Calculated properties

When Rh2ErB2C (#139) is calculated with r2SCAN (remark: 4f moments left out), the net magnetic moment μ is 0.00 μ_B/atom.
We ran r2SCAN on Li2Ni2O3 (lithium nickel oxide) (#166) and found that its mass per unit volume is 5.03 g/cm³, its energy relative to competing phases is 29 meV atom⁻¹ and its cohesion energy is 4.50 eV/atom.
We ran r²SCAN+rVV10 on Lu2PoO2 (#139) and found that its mass per unit volume is 10.64 g/cm³, its energy relative to competing phases is -80 meV atom⁻¹ and its cohesion energy is 6.56 eV/atom.
We ran r2SCAN on the W-Ir compound WIr2 (#71) and found that its net magnetic moment μ is 0.00 μ_B/atom.
We ran RPBE on the (001) surface of FePdSb (P4/nmm) and found that its H adsorption energy (RPBE) is 0.55 eV, its RPBE E_ad(CO) is -0.54 eV and its H adsorption energy minus CO adsorption energy (RPBE) is 1.09 eV.
We ran r²SCAN+rVV10 on rhombohedral Al4C3 (#166) and found that its formation energy per atom is -0.23 eV/atom. When Al4C3 (R-3m) is measured, the formation enthalpy is -208 kJ/mol (trigonal, 298.15 K).
We ran r²SCAN+rVV10 on GaZn2Se3Br (#1) and found that its energy relative to competing phases is 18 meV atom⁻¹.
When HfO2: the (−111) surface of monoclinic HfO2 with 3 O and 2 H added, structure 2bc6ce is calculated with PBEsol, the E − E_start is -0.03 eV.
When L21 SnZrCo2 is calculated with r2SCAN, the theoretical bandgap is 0.00 eV.
We ran r2SCAN on SrSm2Al2O7 (strontium samarium aluminum oxide) (#139) and found that its formation energy per atom is -3.54 eV/atom.
We ran PBEsol on Si: the Si(001) surface with 1 B, 1 C, 1 Si and 1 H added, structure 89db96 and found that its E − E_start is 0.14 eV.
When the Cs-Th-Au compound CsThAu4 (#191) is calculated with r2SCAN, the formation energy per atom is -0.54 eV/atom.
When BaAg2S2 (barium silver sulfide) (#164) (element: Ag, temperature: 600, vacancies: 4) is calculated with PET-MAD corrected by r²SCAN+rVV10, by classical dynamics, the base-10 logarithm of the silver tracer diffusivity D* (or its upper bound) at 600 K and 4% vacancies on the Ag sublattice, by MD using a DFT-corrected machine-learning potential is -5.69 cm²/s, the base-10 logarithm of the silver ion conductivity (or its upper limit) at 600 K with 4% vacancies on the silver sublattice from molecular dynamics using a DFT-corrected interatomic potential is -0.64 S/cm and the activation energy of silver self-diffusion with 4% vacancies on the silver sublattice from molecular dynamics with a DFT-corrected interatomic potential is 0.26 eV.
When Gd3Ni (Cmcm) is calculated with r2SCAN, the formation energy per atom is -0.17 eV/atom.
When the (010) face of Cs-Au-Sn compound CsAu2Sn (#63) is calculated with r2SCAN, the electron work function is 1.47 eV.
When zinc blende InAs is calculated with r²SCAN+rVV10, the mass per unit volume is 5.60 g/cm³, the energy relative to competing phases is -274 meV atom⁻¹ and the cohesion energy is 3.21 eV/atom. As measured, it has a density of 5.667 g/cm³ (cubic, 300 K) and a cohesive energy of 3.1 eV per atom (298 K).